Computed values

At the r²SCAN level, triclinic Cs₂RuIr₃SiAs₃ (#1) shows a calculated band-gap energy of 0.00 eV.
At the r²SCAN level, tetragonal Y₉N₁₁ (#123) shows a calculated band-gap energy of 0.20 eV.
At the r²SCAN level, triclinic HfZrO₄ (HZO) (#2) shows a calculated band-gap energy of 4.31 eV.
According to HSE, NaOH·H2O (Pbca) has a calculated band-gap energy of 6.26 eV.
According to HSE, trigonal BaSc₂Hf₄Se₁₂ (#162) has a calculated band-gap energy of 1.62 eV.
According to r²SCAN+rVV10, RbInW2O8 (P2/c) has a calculated band-gap energy of 3.63 eV.
According to GW (G₀W₀@r²SCAN), tetragonal NaAlSe₂ (#140) (start: r²SCAN) has a calculated band-gap energy of 4.00 eV.
According to r²SCAN, alpha-Zn3P2 (P42/nmc) has a calculated band-gap energy of 0.68 eV. As measured, Zn3P2 (P42/nmc) has a band gap of 1.5 eV (tetragonal, direct).